1. NH-decorated O vacancy near the interface of monoclinic HfO2(001) on an amorphous SiO2 layer, 0.7 Å from interface 1 in m-HfO2: DFT-r2SCAN (remark: one site in one model; the same calculation in HSE06 missed its lab check) ε(+2/0) − E_VBM (monoclinic HfO2) 1.37 eV